compound & space group & theory & remark & result \\
\hline
HfIr5Al4 & P4/mmm & vdW-DF2 & - & formation energy -1.0 eV per atom \\
SrPdGe3 & I4mm & PET-OMat-S (machine-learned potential) & - & volume 21 Å³ per atom \\
CdMgS$_4$Zn$_2$ & Cm, #8 & DFT (PBEsol) & - & lowest optical phonon at the zone centre (negative if imaginary) 55.22 cm⁻¹; mean electronic relative permittivity 5.612; long-wavelength refractive index (mean over directions) 2.369 \\
CaSnF6 & P312 & QSGW & - & computed smallest direct gap 12.11 eV \\
AuBiMg & R$\bar{3}$m, #166 & MS-PBEl & - & density of states within about 0.2 eV of the Fermi level 0.405 states/eV per atom \\
NiAl$_3$ (nickel trialuminide) & Pmmm, #47 & DFT (PBEsol) & without LO-TO splitting & highest zone-center phonon frequency 374 cm⁻¹ \\
H$_6$RbRuY & F$\bar{4}$3m, #216 & PBE0 & - & lowest optical phonon at the zone centre (negative if imaginary) 56.29 cm⁻¹ \\
Br$_2$Ca$_4$STe & P2/m, #10 & DFT (LDA) & - & density of states within about 0.4 eV of the Fermi level 0.461 states/eV per atom; highest zone-centre vibration of the computed cell 271.0 cm⁻¹ \\